Q: What does HSE06 at r²SCAN's lattice give for the (B(Ga) + Cu(Ga)) complex in gallium(III) arsenide (Cs-symmetric defect, net charge -1)?
A: The mean B–As distance over 4 neighbors of the defect B atom in a 64-site cell with one k-point is 2.162 Å.

Task: estimate the G0W0@ωB97X-D3(BJ)//ωB97X-D3(BJ) result for gaseous V(OiPr)3 (name: triisopropoxovanadium) (remark: not checked against measurements).
Answer: binding energy of occupied level 1, counted from the highest, with levels of like energy grouped 7.6 eV, binding energy of occupied level 2, counted from the highest, with levels of like energy grouped 8.1 eV, binding energy of occupied level 3, counted from the highest, with levels of like energy grouped 9.5 eV, binding energy of occupied level 4, counted from the highest, with levels of like energy grouped 10.1 eV, binding energy of occupied level 5, counted from the highest, with levels of like energy grouped 10.4 eV and binding energy of occupied level 6, counted from the highest, with levels of like energy grouped 10.6 eV

Task: estimate the HSE06 result for Be(C) in carbon (Fd-3m) (charge 0, spin 1, about Cs symmetry, nucleus: C with 4 C at 1.50 to 1.55 Å, 1.5 Å from the atom with the most spin, mean of 2 alike, the lower in isotropic coupling's size of 2 such).
Answer: smallest-magnitude principal component of the carbon-13 HFC tensor -0.73 MHz, middle principal component of the carbon-13 HFC tensor (ordered by magnitude) -5.50 MHz, ¹³C hyperfine tensor eigenvalue with the largest absolute value -6.33 MHz and core spin-polarisation contribution to the ¹³C Fermi contact term -0.94 MHz

Q: What does HISS + one-dimensional multiphonon theory with HSE06 coupling give for the (Hf(In) + V(Ga)) complex in indium gallium zinc oxide (P2/m) (cation-ordered structure, In site coordinated by 6 O, average distance 2.19 Å, total magnetic moment 2 μB for q = 0 and 1 μB for q = -1) (remark: one charge is never the lowest (negative U); such values missed their lab check badly, and real capture can be far faster)?
A: The direct NMP electron capture cross section, 300 K, charge state 0 is 5.9e-18 cm².